First-principles data

Q: What does DFT (r2SCAN) give for Pd₁₄AuGe (palladium gold germanide) (Amm2, No. 38)?
A: The Bader partial charge averaged over Pd sites is -0.02 e, the Bader partial charge averaged over Au sites is -0.21 e and the Bader partial charge averaged over Ge sites is 0.54 e.